{"formula": "cubic O6 Sn1 Sr2 Zr1", "sg": "Fm-3m", "xc": "r²SCAN shifted to the HSE06 gap", "long-wavelength refractive index": 1.93, "high-frequency dielectric constant": 3.72, "n(589 nm)": 1.96, "Abbe no.": 42, "threshold energy for direct absorption of 1 per micrometer [eV]": 6.32, "computed absorption onset energy minus bandgap [eV]": 0.43}
{"formula": "tetragonal Cr1 Mo1 O4", "sg": "I41md", "xc": "r²SCAN+U", "Vzz(Cr) [×10²¹ V/m²]": 1.45, "EFG asymmetry parameter η at the Cr site": 0.27, "absolute value of the nuclear quadrupole coupling constant of chromium [MHz]": 5.26, "highest Cr NQR frequency [MHz]": 2.66, "Vzz(Mo) [×10²¹ V/m²]": 5.22, "EFG asymmetry parameter η at the Mo site": 0.33}
{"formula": "orthorhombic Cu1 H2 Rb1", "sg": "Fddd", "xc": "DFT-HSE06", "computed smallest valence-to-conduction band separation at the same k-point [eV]": 2.51, "computed band gap with SOC [eV]": 2.49}
{"formula": "monoclinic As1 Pt2", "sg": "C2/m", "xc": "DFT-r2SCAN", "hyperbolic window width [eV]": 0.00, "average imaginary part of the interband relative permittivity (800–2500 nm)": 43}